PET-MAD-S 1.6 (machine-learned potential) predicts that the (010) surface of Si3C2Ge (Cm) (4.7 Å film) has a specific surface energy of 1.51 J/m2.
HISS predicts that AgNiCa2C (P4/mmm, tetragonal) has a density of states within about 0.4 eV of the Fermi energy of 0.281 states/eV per atom.
r²SCAN gives a neutral Al-on-Ga antisite (site 1 of 2) in InGa2Al5P8 (Pm) (32-atom cell) a mean radial shift ⟨Δr⟩ of the defect's first neighbours (negative if inward) of 0.001 Å and a maximum host-atom displacement of 0.007 Å.
r²SCAN predicts that vanadium incorporated on the W sublattice in GaWSrO5 (C2/c, monoclinic) (substitution level 1/4) has an a of 6.819 Å, a lattice constant b of 9.130 Å, a cell parameter along the c axis of 7.419 Å, a mean dopant-site bond length (CN = 6) of 1.993 Å and a change in average atomic volume of -1.417 %.
HSE predicts that Ruddlesden-Popper Fe2Sr3O6 (remark: not the ground state) has a magnetic moment per atom of 0.91 Bohr magnetons per atom.
r²SCAN gives the (11-20) surface of Ga2LaGe2 (P-3m1, trigonal) (4.4 Å thick film) a work function of 3.86 eV.
optB86b-vdW gives a neutral Zn vacancy (V(Zn)) (site 4 of 6) in Zn6MgS7 (R3m, rhombohedral) (relative to the pure elements, supercell of 42 atoms) (remark: doubtful: it includes the strain energy of another functional's geometry) a formation enthalpy of 4.16 eV.
r2SCAN+rVV10 predicts that a neutral Ag vacancy (V(Ag)) (next to 11 Ag and 1 Pd) in Ag8Pd (I4/mmm, tetragonal) (simulation box of 27 atoms) has a density of states within about 0.4 eV of the Fermi energy of 0.241 states/eV per atom.
DFT-LDA predicts that the (10-11) surface of Mg4Pt2Ag (R-3m) (11.5 Å film) (remark: doubtful: it includes the strain energy of another functional's geometry) has a specific surface energy of 1.51 J/m2.
r²SCAN predicts that a neutral Cu vacancy (V(Cu)) in In4CuIr (P4/mmm, tetragonal) (simulation box of 24 atoms) has a density of states within about 0.4 eV of the Fermi energy of 0.432 states/eV per atom.
SG4 gives Cu2V6Ti3Ta (R3m, rhombohedral) a density of states within about 0.4 eV of the Fermi energy of 1.210 states/eV per atom.
r²SCAN gives Ga incorporated on the Au sublattice (Ga(Au)) in delta-SnAu (Ga doping level: 6.25%) an a of 4.383 Å, a cell parameter along the c axis of 5.555 Å, a mean dopant-site bond length (CN = 8) of 2.857 Å and a change in average atomic volume of 0.452 %.